First-principles data

| compound | space group | system | functional | remark | A_iso(⁶⁹Ga) [MHz] | ⁶⁹Ga anisotropic hyperfine parameter b (A∥ = a + 2b) [MHz] |
|---|---|---|---|---|---|---|
| InGaZnO₄ | #10 | O self-interstitial, Ga and Zn ordered in rows, charge +1, spin 1/2, about Cs symmetry, nucleus: Ga with 5 O at 1.87 to 2.04 Å, 2.04 Å from the atom with the most spin | DD-PBE0 on HSE06 geometries | the state is in doubt; the isotropic part lacks core polarization | -12.1 | -0.23 |
| monoclinic Ga₂O₃ | - | Cu on the Ga site, charge -1, spin 1/2, on the Ga site with 6 O at a mean 2.00 Å, about C1 symmetry, nucleus: Ga with 4 O at 1.82 to 1.88 Å, 3.32 Å from the atom with the most spin, mean of 2 alike | PBEsol on HSE06 geometries | the isotropic part lacks core polarization | 21.7 | 2.44 |
| wurtzite GaN | - | H at an interstitial site, charge 0, spin 1/2, about C3v symmetry, nucleus: Ga with 4 N at 1.94 to 1.96 Å, 3.8 Å from the atom with the most spin, mean of 3 alike | r2SCAN on HSE06 geometries | this charge is never the stable one; rough, as it's sensitive to the k-mesh; the isotropic part lacks core polarization; in a test radical the isotropic part was over 25% off the all-electron value | 11.1 | 1.08 |
| zinc-blende GaAs | - | O on the As site paired with a missing Ga atom, charge -1, spin 1/2, about Cs symmetry, nucleus: Ga with 4 As at 2.44 to 2.47 Å, 2.44 Å from the atom with the most spin, mean of 2 alike | r2SCAN on HSE06 geometries | the isotropic part lacks core polarization; in a test radical the isotropic part was over 25% off the all-electron value | -25.0 | 1.56 |